Calculated properties

We ran TM on ZnFeCo2 in P4/mmm and found that its D(E) averaged from about 0.2 eV below to about 0.2 eV above E_F is 0.918 states/eV per atom, its average v_F is 2.197 10⁵ m/s, its DOS spin polarization near E_F is -53.92 % and its largest atomic spin magnetic moment is 2.731 Bohr magnetons.
We ran PBEsol on IrTi3Ta2 in R-3m and found that its D(E) averaged from about 0.2 eV below to about 0.2 eV above E_F is 0.875 states/eV per atom, its G_VRH is 81.17 GPa, its Young's modulus E in the Hill approximation is 213.5 GPa, its elastic stiffness coefficient c11 is 273.0 GPa, its elastic stiffness coefficient c12 is 111.3 GPa and its elastic stiffness coefficient c13 is 166.0 GPa.
When TaCuSi2 in P4/nmm is calculated with r2SCAN+SOC, the D(E) averaged from about 0.2 eV below to about 0.2 eV above E_F is 0.164 states/eV per atom.
When Pd2PtMg in P4/mmm ((001)-plane biaxial strain: +1%) is calculated with HSE06, the D(E) averaged from about 0.2 eV below to about 0.2 eV above E_F is 0.600 states/eV per atom, the average v_F is 5.231 10⁵ m/s, the total energy per atom referenced to zero strain is 1.007 meV atom⁻¹ and the average of the two in-plane principal stresses (tension taken as positive) is 1.009 GPa.
We ran PBEsol on MoPt2-type Pt2V in Immm ((001)-plane biaxial strain: -1%) and found that its D(E) averaged from about 0.2 eV below to about 0.2 eV above E_F is 0.652 states/eV per atom, its average v_F is 4.843 10⁵ m/s, its total energy per atom referenced to zero strain is 4.532 meV atom⁻¹ and its average of the two in-plane principal stresses (tension taken as positive) is -5.276 GPa.
When Zn3LaAg2 in P6/mmm is calculated with HSE06, the D(E) averaged from about 0.2 eV below to about 0.2 eV above E_F is 0.432 states/eV per atom.
We ran MS-PBEl on CrV3Ta2 in R-3m (remark: doubtful: the average over energy may be far from the value at the Fermi level itself, and can even change the other way) and found that its D(E) averaged from about 0.2 eV below to about 0.2 eV above E_F is 0.676 states/eV per atom.
We ran MS-PBEl on ZnAuPd in I4mm ((001)-plane biaxial strain: +1.5%) and found that its D(E) averaged from about 0.2 eV below to about 0.2 eV above E_F is 0.303 states/eV per atom, its average v_F is 8.638 10⁵ m/s, its total energy per atom referenced to zero strain is 2.538 meV atom⁻¹ and its average of the two in-plane principal stresses (tension taken as positive) is 1.357 GPa.
We ran PBEsol on Ta3HfCN3 in P3m1 and found that its D(E) averaged from about 0.2 eV below to about 0.2 eV above E_F is 0.362 states/eV per atom, its G_VRH is 182.0 GPa, its Young's modulus E in the Hill approximation is 461.7 GPa, its elastic stiffness coefficient c11 is 609.5 GPa, its elastic stiffness coefficient c12 is 194.6 GPa and its elastic stiffness coefficient c13 is 191.8 GPa.
We ran AM05 on RhIrSrS6 in P312 and found that its D(E) averaged from about 0.2 eV below to about 0.2 eV above E_F is 0.548 states/eV per atom.
We ran optB88-vdW on Au2Te2Se in C2/m and found that its D(E) averaged from about 0.2 eV below to about 0.2 eV above E_F is 0.520 states/eV per atom, its G_VRH is 24.87 GPa, its Young's modulus E in the Hill approximation is 67.08 GPa, its Hill-averaged Poisson ratio is 0.348, its longitudinal sound speed in the polycrystalline material is 3.319 km s⁻¹ and its transverse sound velocity v_t of the polycrystalline aggregate is 1.601 km s⁻¹.
We ran HSE06 on AlPt5Si in P4/mmm and found that its D(E) averaged from about 0.2 eV below to about 0.2 eV above E_F is 0.327 states/eV per atom, its G_VRH is 95.87 GPa, its Young's modulus E in the Hill approximation is 253.7 GPa, its elastic stiffness coefficient c11 is 339.8 GPa, its elastic stiffness coefficient c12 is 217.8 GPa and its elastic stiffness coefficient c13 is 169.2 GPa.
When ZnPt2ScBa in I-4m2 is calculated with r2SCAN+SOC, the D(E) averaged from about 0.2 eV below to about 0.2 eV above E_F is 0.562 states/eV per atom.
When PdAuSrSi2 in I-4m2 is calculated with HSE06, the D(E) averaged from about 0.2 eV below to about 0.2 eV above E_F is 0.338 states/eV per atom, the G_VRH is 47.22 GPa, the Young's modulus E in the Hill approximation is 122.3 GPa, the elastic stiffness coefficient c11 is 164.7 GPa, the elastic stiffness coefficient c12 is 48.34 GPa and the elastic stiffness coefficient c13 is 76.65 GPa.
When AlInZn3 in P63mc is calculated with LDA (remark: doubtful: the k-mesh, or the interpolation on it, may be too coarse), the D(E) averaged from about 0.2 eV below to about 0.2 eV above E_F is 0.367 states/eV per atom.
When VZrHf2N4 in P3m1 is calculated with mBEEF, the D(E) averaged from about 0.2 eV below to about 0.2 eV above E_F is 0.468 states/eV per atom.